AgPS3 (C2/m, #12)
functional: r2SCAN
average phonon frequency of the Ag atoms: 60 1/cm
average phonon frequency of the P atoms: 391 1/cm
average phonon frequency of the S atoms: 242 1/cm